First-principles data

| compound | system | functional | remark | result |
|---|---|---|---|---|
| Si(100)-(2×1) with coadsorbed NH2 and H (one pair per dimer, all NH2 along one edge of the dimer row) | band of the Hf-N stretch of NH bonded to Hf and Si (mixed with the skeletal bend at Si bonded to N and three Si; one mode per cell) at the reacting site after the step N-H* + HfCl4 → N-HfCl3* + HCl, A_cell = 1.2 nm² | rev-vdW-DF2 | the product may have lower forms | mean length of the stretching bonds 2.008 Å |
| pristine β-Si3N4(0001) | band of the N-C stretch of CH2 bonded to C and N (mixed with the rock of CH3 bonded to C; the 3rd highest in wavenumber of 3 such; one mode per cell) at the reacting site after the step Hf(NEtMe)4 → Hf(NEtMe)3* + NEtMe*, A_cell = 1.5 nm² | GGA-PBEsol | the product may have lower forms | mean length of the stretching bonds 1.500 Å |
| otherwise H-saturated Ge(110) surface | band of the Ge-S stretch of SH bonded to Ge (one mode per cell) at the reacting site after the step H2S(g) → SH* + H* (at two bonded surface atoms (bare Ge and bare Ge)), A_cell = 1.4 nm² | GGA-PBEsol | the product may have lower forms | mean length of the stretching bonds 2.253 Å |
| SiO2 (amorphous, surface OH: 4.1 nm⁻²) | band of the Si-O stretch of O bonded to Mo and Si (mixed with the symmetric Mo-O stretch of O bonded to Mo and Si; one mode per cell) at the reacting site after the step O-H* + O-MoCl4* → (O)2MoCl3* + HCl (earlier: MoCl5 binds at O-H and loses Cl as HCl), A_cell = 1.5 nm² | r2SCAN+rVV10 | one small patch, and a learned potential made the glass; the product may have lower forms | mean length of the stretching bonds 1.643 Å; Cartesian force constant between the bond's two atoms (along the bond) 18.8 eV/Å²; share of the named motion in the band 33 % |
| AlN(10-10) with all Al on-top sites singly occupied by NH2 and all N on-top sites by H | band of the symmetric C-H stretch of CH3 bonded to C (3 modes per cell) at the reacting site after the step N-H* + Hf(NEtMe)4 → N-Hf(NEtMe)3* + HNEtMe, A_cell = 0.9 nm² | GGA-PBEsol | the product may have lower forms | mean length of the stretching bonds 1.104 Å |
| (0001)-oriented α-Al2O3 with a hydroxylated surface (15.3 bridging OH sites/nm²) | band of the Al-O stretch of OH bonded to two Al (mixed with the bend of OH bonded to two Al; motion of the slab's own bonds; 5 modes per cell) at the reacting site before the step O-H* + O-HfCl3* → (O)2HfCl2* + HCl (earlier: HfCl4 binds at O-H and loses Cl as HCl), A_cell = 1.4 nm² | GGA-PBEsol | - | mean length of the stretching bonds 1.813 Å |
| hydroxylated (-111)-oriented monoclinic HfO2 surface with 2.3 × 10¹⁴ terminal and 2.3 × 10¹⁴ bridging OH per cm² | band of the Hf-O stretch of OH bonded to Hf (mixed with the torsion of OH bonded to Hf; 3 modes per cell), A_cell = 1.3 nm² | GGA-PBEsol | - | mean length of the stretching bonds 2.049 Å |
| H-terminated Si0.5Ge0.5(100)-(2×1) (one H per dimer atom) | band of the Si-Si stretch of Si bonded to three C and Si (mixed with the motion of the slab's own bonds; one mode per cell) at the reacting site after the step Si-H* + SiMe3(NMe2) → Si-SiMe3* + HNMe2, A_cell = 1.2 nm² | rev-vdW-DF2 | one random arrangement of the alloy; the product may have lower forms | mean length of the stretching bonds 2.374 Å |